First-principles data

According to SevenNet-l3i5 (machine-learned potential), ordered Mg₀.₅Cd₀.₅PbAs₂ (I4̄) (on the lattice of MgCdPb2P4) (remark: without LO-TO splitting) has a top optical phonon of 266 cm⁻¹.